Compound & Symmetry & System & Functional & Remark & Calculated gap between filled and empty levels [eV] \\
\hline
Ti$_6$Al$_2$O (titanium aluminum oxide) & Fm$\bar{3}$m, no. 225 & neutral vacancy on the aluminum sublattice, 36-atom simulation cell & DFT (LDA) & doubtful: the moment doesn't fit the electron count, so bands are partly filled on this k-mesh & 0.000 \\
Ag$_2$SnSe$_3$ (silver tin selenide) & Fdd2, no. 43 & sodium substituting for silver (site 1 of 3), 1 out of 8 & DFT-HSE06 & - & 0.511 \\
ZrPdSi (zirconium palladium silicide) & Pnma, no. 62 & zinc substituting for silicon, dopant: Zn, 25% & DFT-HSE06 & doubtful: the cell isn't fully relaxed & 0.000 \\
In2Ga5Sb7 & Cm & Si substituting for Sb (site 3 of 7), 1 in 21 & DFT (LDA) & - & 0.000 \\